Simulation summary

With HSE06 hybrid DFT, we obtain for La_Hf in the TiN(001)–m-HfO2(010)–TiN(001) capacitor stack with 3.7 surplus O per nm² (in monoclinic HfO2, 5.9 Å from the outermost electrode layer at interface 1, site with 7 O nearest neighbours, areal density 9.4×10¹³ cm⁻²) (remark: one site in one model) a defect charge q for the Fermi level at that of the electrode of -1 e, an electron transfer to the electrode from the defect (QTAIM/Bader), number of electrons of -0.41, a nearest-neighbour distance of the La atom (La–O) of 2.210 Å and a net Bader charge of the La atom of 2.17 e.